Calculated properties

Q: What does r2SCAN give for TiTa3Se6 [P6322]?
A: The plasma frequency ω_p is 0.78 eV, the rms Fermi velocity ⟨v_F²⟩^(1/2) is 1.77 ×10⁵ m/s, the ρλ is 184 ×10⁻¹⁶ Ω m², the minimum plasma frequency is 0.73 eV, the highest plasma frequency ω_p in any direction is 0.81 eV and the ρ × λ (best axis) is 180 ×10⁻¹⁶ Ω m².

Q: What does r2SCAN give for V₄Si₂CN [P3̄m1, #164]?
A: The plasma frequency ω_p is 3.97 eV, the rms Fermi velocity ⟨v_F²⟩^(1/2) is 3.20 ×10⁵ m/s, the ρλ is 11.4 ×10⁻¹⁶ Ω m², the minimum plasma frequency is 2.64 eV, the highest plasma frequency ω_p in any direction is 4.49 eV and the ρ × λ (best axis) is 9.04 ×10⁻¹⁶ Ω m².

Q: What does r2SCAN+U+rVV10 give for Cu₅PuBr₁₂ [C2/m, #12]?
A: The plasma frequency ω_p is 0.30 eV, the rms Fermi velocity ⟨v_F²⟩^(1/2) is 0.67 ×10⁵ m/s, the ρλ is 478 ×10⁻¹⁶ Ω m², the minimum plasma frequency is 0.06 eV, the highest plasma frequency ω_p in any direction is 0.49 eV and the ρ × λ (best axis) is 202 ×10⁻¹⁶ Ω m².

Q: What does r2SCAN give for Y₂ScGe₂ [P4/mbm, #127]?
A: The plasma frequency ω_p is 2.50 eV, the rms Fermi velocity ⟨v_F²⟩^(1/2) is 2.96 ×10⁵ m/s, the ρλ is 25.8 ×10⁻¹⁶ Ω m², the minimum plasma frequency is 1.78 eV, the highest plasma frequency ω_p in any direction is 2.80 eV and the ρ × λ (best axis) is 21.2 ×10⁻¹⁶ Ω m².

Q: What does r2SCAN+rVV10 give for Y₈Si₃Te₃S [R3̄m, #166]?
A: The plasma frequency ω_p is 2.35 eV, the rms Fermi velocity ⟨v_F²⟩^(1/2) is 3.89 ×10⁵ m/s, the ρλ is 38.0 ×10⁻¹⁶ Ω m², the minimum plasma frequency is 2.00 eV, the highest plasma frequency ω_p in any direction is 2.50 eV and the ρ × λ (best axis) is 34.0 ×10⁻¹⁶ Ω m².

Q: What does r2SCAN give for ZrCr₂CP [Cmcm, #63]?
A: The plasma frequency ω_p is 2.26 eV, the rms Fermi velocity ⟨v_F²⟩^(1/2) is 2.47 ×10⁵ m/s, the ρλ is 25.5 ×10⁻¹⁶ Ω m², the minimum plasma frequency is 1.99 eV, the highest plasma frequency ω_p in any direction is 2.69 eV and the ρ × λ (best axis) is 18.6 ×10⁻¹⁶ Ω m².

Q: What does r2SCAN give for Ca₂RhIrN₂ [Pmmm, #47]?
A: The plasma frequency ω_p is 5.58 eV, the rms Fermi velocity ⟨v_F²⟩^(1/2) is 7.01 ×10⁵ m/s, the ρλ is 11.8 ×10⁻¹⁶ Ω m², the minimum plasma frequency is 2.93 eV, the highest plasma frequency ω_p in any direction is 6.76 eV and the ρ × λ (best axis) is 8.82 ×10⁻¹⁶ Ω m².

Q: What does r2SCAN give for Hf₄InGeC₂ [P6̄m2, #187]?
A: The plasma frequency ω_p is 4.21 eV, the rms Fermi velocity ⟨v_F²⟩^(1/2) is 5.77 ×10⁵ m/s, the ρλ is 16.9 ×10⁻¹⁶ Ω m², the minimum plasma frequency is 2.97 eV, the highest plasma frequency ω_p in any direction is 4.70 eV and the ρ × λ (best axis) is 14.2 ×10⁻¹⁶ Ω m².